Simulation summary

## La6Sb2TeSe3 [C2/m]
HSE06 hybrid DFT results
calculated band-gap energy (incl. SOC): 0.00 eV

## In2PtNi3Y2 [#156]
r2SCAN meta-GGA results
calculated band-gap energy (incl. SOC): 0.00 eV

## In2Pt9Zr [#123]
r2SCAN meta-GGA results
calculated band-gap energy (incl. SOC): 0.00 eV

## PdBiS [#198]
HSE06 hybrid DFT results
calculated band-gap energy (incl. SOC): 0.00 eV

## CuAu2Zn6 [C2/m]
r2SCAN meta-GGA results
calculated band-gap energy (incl. SOC): 0.00 eV

## SnGaPt2Ca [#129]
r2SCAN meta-GGA results
calculated band-gap energy (incl. SOC): 0.00 eV

## CuRhSb6 [#12]
r2SCAN+rVV10 results
calculated band-gap energy (incl. SOC): 0.00 eV

## Ir2La3B2N3 [#139]
r2SCAN meta-GGA results
calculated band-gap energy (incl. SOC): 0.00 eV

## Rh4Ir [I4/m]
r2SCAN meta-GGA results
calculated band-gap energy (incl. SOC): 0.00 eV

## MnPd12Pt3 [P4/mmm]
r2SCAN meta-GGA results
calculated band-gap energy (incl. SOC): 0.00 eV

## Ga6Ir4Ca [#121]
r2SCAN meta-GGA results
calculated band-gap energy (incl. SOC): 0.00 eV

## MoNb2TaTi [#11]
r2SCAN meta-GGA results
calculated band-gap energy (incl. SOC): 0.00 eV